Q: What does RPA@PBEsol give for Co$_{2}$FeNi (#25) (remark: doubtful: it includes the strain energy of another functional's geometry)?
A: The alloy formation enthalpy from the P-6m2 parent compounds CoNi and CoFe is -98.21 meV atom⁻¹.